MACE-MPA-0 (machine-learned potential) predicts that In$_3$AlSbN$_3$ (R3m) has a formation energy of 0.0 eV/atom.

LDA predicts that W$_2$NbCN$_2$ (P-6m2) (remark: doubtful: it includes the strain energy of another functional's geometry) has a formation energy of -0.8 eV/atom.

PBEsol predicts that ReNbS$_2$Te$_2$ (P-6m2) (remark: doubtful: it includes the strain energy of another functional's geometry) has a formation energy of -0.3 eV/atom.

PBEsol gives the gold silver chloride AuAg$_2$Cl$_3$ (Cmcm) a formation energy of -0.3 eV/atom.

PBE gives lithium hexafluoroniobate (R-3) a formation energy of -3.2 eV/atom.

r2SCAN+D3(BJ) gives AgAu2Sn (R3m) (remark: doubtful: it includes the strain energy of another functional's geometry) a formation energy of 0.0 eV/atom.

vdW-DF-cx predicts that In2Al2BN5 (R3m) (remark: doubtful: it includes the strain energy of another functional's geometry) has a formation energy of -0.7 eV/atom.

LDA predicts that ferric telluride (P-31c) (remark: doubtful: it includes the strain energy of another functional's geometry) has a formation energy of -0.2 eV/atom.

SevenNet-l3i5 (machine-learned potential) gives CaCu$_5$ intermetallic (P6/mmm) a formation energy of -0.1 eV/atom.

PET-OMat-S (machine-learned potential) predicts that Ge$_2$Sb$_2$S$_5$ (Cm) has a formation energy of -0.2 eV/atom.

PBEsol gives Ag$_3$Mo intermetallic (Fm-3m) (remark: not the ground state) a formation energy of 0.6 eV/atom.

PBEsol gives the yttrium vanadium aluminum antimonide Y$_2$V$_2$AlSb (Amm2) (remark: not the ground state) a formation energy of -0.2 eV/atom.

r2SCAN gives the zirconium hafnium molybdenum silicide ZrHfMo$_2$Si$_4$ (Pmm2) a formation energy of -0.4 eV/atom.

LDA gives the tungsten molybdenum oxide WMoO$_6$ (Fm-3m) (remark: doubtful: it includes the strain energy of another functional's geometry) a formation energy of -2.3 eV/atom.

rSCAN gives Sn$_4$S$_5$Se$_2$Te (Cm) (remark: doubtful: it includes the strain energy of another functional's geometry) a formation energy of -0.4 eV/atom.

PBE gives AlSb (Immm) a formation energy of 0.1 eV/atom. Experiment gives AlSb (F-43m) a formation enthalpy of -50.2 kJ/mol.

PBEsol gives AuPdIn$_8$ intermetallic (C222) a formation energy of -0.2 eV/atom.

PBEsol gives Ag4HfSe2S2 (P-421m) a formation energy of -0.5 eV/atom.

PET-OMAD-S (machine-learned potential) gives Pb5Sn2S5Se2 (R3m) a formation energy of -0.5 eV/atom.

PBEsol predicts that the indium aluminum phosphide In$_3$Al$_2$P$_5$ (Imm2) has a formation energy of -0.4 eV/atom.

r2SCAN gives Ge3Sc2Se3Te3 (C2/m) (remark: doubtful: it includes the strain energy of another functional's geometry) a formation energy of -0.7 eV/atom.

PBE+U predicts that the sodium copper manganese fluoride Na$_4$CuMnF$_8$ (P4/mmm) has a formation energy of -2.7 eV/atom.

PET-OMAD-S (machine-learned potential) predicts that Cu$_3$Li$_3$NAs (Pmmm) has a formation energy of 0.1 eV/atom.

LDA gives In$_2$PAs (Pmn2$_1$) a formation energy of -0.2 eV/atom.